Calculated properties

Compound, Case, Method, Remark, Result
amorphous-phase InGaZnO₄, "O atom (bonded to 1 In, 1 Ga and 1 Zn; 3.39 Å from the defect) at an O vacancy with one H 3.4 Å away (charge -1; as H on metal; the missing O was bonded to 3 In and 1 Ga; the metals nearest to the vacant site are Ga at 1.5 Å, Zn at 1.9 Å, Ga at 2.2 Å, Zn at 3.2 Å and Ga at 3.3 Å)", r2SCAN meta-GGA, "such values missed their lab check; a learned potential made the glass; metals trap two of the electrons, and in HSE06 such forms are almost never as stable as charge +1", ¹⁷O QCC (C_Q) 4.19 MHz; electric-field-gradient (EFG) asymmetry η 0.66
amorphous In-Ga-Zn-O (In:Ga:Zn = 1:1:4), "O atom (bonded to 1 In, 1 Ga and 1 Zn; 3.03 Å from the defect) at an O vacancy holding two H (charge +2; as one H on metal and a hydroxyl; the missing O was bonded to 1 In, 1 Ga and 2 Zn; nearest metals Ga at 1.9 Å, Zn at 2.0 Å, In at 2.6 Å, Ga at 3.3 Å and Zn at 3.5 Å)", LAK on r2SCAN geometries, "such values missed their lab check; a learned potential made the glass; the structure isn't a minimum in HSE06; the sign means little, as η is near 1", ¹⁷O QCC (C_Q) -4.25 MHz
amorphous In-Ga-Zn-O (In:Ga:Zn = 2:1:2), "O atom (bonded to 1 In, 1 Ga and 2 Zn; 3.41 Å from the defect) at an O vacancy with one H 2.3 Å away (charge -1; as H on metal; the missing O was bonded to 2 In and 1 Zn; the metals nearest to the vacant site are In at 1.6 Å, In at 1.8 Å, Zn at 2.3 Å, Zn at 2.8 Å and Zn at 3.3 Å)", HSE06 on r2SCAN geometries, "such values missed their lab check; a learned potential made the glass; metals trap two of the electrons, and in HSE06 such forms are almost never as stable as charge +1", ¹⁷O QCC (C_Q) -1.75 MHz
amorphous In-Ga oxide (In:Ga = 1:5), "O atom (bonded to 2 In and 1 Ga; to 2 In and 2 Ga without the defect; 2.42 Å from the defect) at an O vacancy holding two H (charge +2; as one H on metal and a hydroxyl; the missing O was bonded to 3 Ga; nearest metals Ga at 1.9 Å, Ga at 2.2 Å, Ga at 2.3 Å, In at 3.5 Å and Ga at 3.7 Å)", r2SCAN meta-GGA, such values missed their lab check; a learned potential made the glass, ¹⁷O QCC (C_Q) -5.44 MHz; electric-field-gradient (EFG) asymmetry η 0.70
non-crystalline Ga-Zn oxide of metal composition Ga:Zn = 1:5, "O atom (bonded to 4 Zn at 1.93 to 2.03 Å), defect-free quenched configuration #4", r2SCAN with semicore states, "such values missed their lab check; a learned potential made the glass; the sign means little, as η is near 1", ¹⁷O QCC (C_Q) 1.83 MHz
amorphous In-Ga-Zn-O (In:Ga:Zn = 2:1:1), "O atom (bonded to 3 In and 1 Zn; to 3 In without the defect; 2.57 Å from the defect) at an O vacancy with one H 2.6 Å away (charge -1; as H on metal; the missing O was bonded to 1 In, 1 Ga and 2 Zn; the metals nearest to the vacant site are Ga at 1.6 Å, In at 1.7 Å, Zn at 2.2 Å, Zn at 2.3 Å and Zn at 3.6 Å)", LAK on r2SCAN geometries, "such values missed their lab check; a learned potential made the glass; metals trap two of the electrons, and in HSE06 such forms are almost never as stable as charge +1", ¹⁷O QCC (C_Q) 3.80 MHz
amorphous In-Ga-Zn-O (In:Ga:Zn = 1:2:1), "O atom (bonded to 1 In and 2 Ga; 3.81 Å from the defect) at interstitial H (charge -1; as a hydroxyl; nearest metals In at 2.7 Å, In at 2.9 Å, Ga at 3.1 Å, Ga at 3.2 Å and In at 3.2 Å)", HSE06 on r2SCAN geometries, "such values missed their lab check; a learned potential made the glass; metals trap two of the electrons, and in HSE06 such forms are almost never as stable as charge +1; includes a lasting rearrangement of the glass", ¹⁷O QCC (C_Q) 4.83 MHz
amorphous In-Ga-Zn-O (In:Ga:Zn = 10:1:1), "O atom (bonded to 2 In and 1 Ga at 1.90 to 2.17 Å), defect-free quenched configuration #7", LAK on r2SCAN geometries, such values missed their lab check; a learned potential made the glass, ¹⁷O QCC (C_Q) 4.61 MHz
amorphous In-Ga-Zn oxide (In:Ga:Zn = 3:2:1), "O atom (bonded to 2 In and 2 Ga; 2.36 Å from the defect) at interstitial H (charge +1; as a hydroxyl; nearest metals Ga at 2.4 Å, In at 2.6 Å, Ga at 2.7 Å, Ga at 2.7 Å and In at 3.2 Å)", r2SCAN meta-GGA, such values missed their lab check; a learned potential made the glass, ¹⁷O QCC (C_Q) -2.01 MHz; electric-field-gradient (EFG) asymmetry η 0.66
non-crystalline In-Ga oxide of metal composition In:Ga = 2:1, "O atom (bonded to 2 In and 1 Ga; 2.54 Å from the defect) at an O vacancy holding one H (charge +1; as H on metal; the missing O was bonded to 1 In and 2 Ga; nearest metals In at 1.6 Å, Ga at 1.9 Å, Ga at 3.2 Å, In at 3.2 Å and Ga at 3.3 Å)", HSE06 on r2SCAN geometries, such values missed their lab check; a learned potential made the glass; includes a lasting rearrangement of the glass, ¹⁷O QCC (C_Q) 5.73 MHz
non-crystalline Ga-Zn oxide of metal composition Ga:Zn = 1:2, "O atom (bonded to 2 Ga and 1 Zn at 1.80 to 2.02 Å), defect-free quenched configuration #4", LAK on r2SCAN geometries, such values missed their lab check; a learned potential made the glass, ¹⁷O QCC (C_Q) 4.68 MHz
amorphous In-Ga-Zn-O (In:Ga:Zn = 2:3:1), "O atom (bonded to 2 In, 1 Ga and 1 Zn; to 2 In and 1 Ga without the defect; 1.69 Å from the defect) at an O vacancy holding one H (charge -1; as H on metal; the missing O was bonded to 2 In, 1 Ga and 1 Zn; nearest metals In at 2.1 Å, Zn at 2.1 Å, Ga at 2.3 Å, In at 2.9 Å and Ga at 3.4 Å)", r2SCAN meta-GGA, "such values missed their lab check; a learned potential made the glass; it may ionize in a larger cell; metals trap two of the electrons, and in HSE06 such forms are almost never as stable as charge +1", ¹⁷O QCC (C_Q) 3.51 MHz; electric-field-gradient (EFG) asymmetry η 0.43
amorphous Ga2O3, "O atom (bonded to 4 Ga; to 3 Ga without the defect; 3.25 Å from the defect) at interstitial H (charge -1; as a hydroxyl; nearest metals Ga at 2.4 Å, Ga at 2.5 Å, Ga at 2.7 Å, Ga at 3.3 Å and Ga at 3.3 Å)", r2SCAN meta-GGA, such values missed their lab check; a learned potential made the glass; metals trap two of the electrons; includes a lasting rearrangement of the glass, ¹⁷O QCC (C_Q) 3.38 MHz; electric-field-gradient (EFG) asymmetry η 0.63
amorphous In-Ga-Zn-O (In:Ga:Zn = 1:3:6), "O atom (bonded to 2 Ga and 2 Zn at 1.90 to 2.32 Å), defect-free quenched configuration #8", r2SCAN with semicore states, such values missed their lab check; a learned potential made the glass, ¹⁷O QCC (C_Q) -3.95 MHz
non-crystalline Ga-Zn oxide of metal composition Ga:Zn = 2:1, "O atom (bonded to 2 Ga at 1.79 Å), defect-free quenched configuration #7", LAK on r2SCAN geometries, such values missed their lab check; a learned potential made the glass, ¹⁷O QCC (C_Q) -4.76 MHz
non-crystalline In-Ga oxide of metal composition In:Ga = 3:1, "O atom (bonded to 4 In; to 2 In and 1 Ga without the defect; 2.61 Å from the defect) at interstitial H (charge -1; as H on metal; nearest metals Ga at 1.6 Å, In at 2.4 Å, In at 3.1 Å, In at 3.3 Å and Ga at 3.6 Å)", LAK on r2SCAN geometries, such values missed their lab check; a learned potential made the glass; usually not the lowest form at this charge; includes a lasting rearrangement of the glass, ¹⁷O QCC (C_Q) 2.19 MHz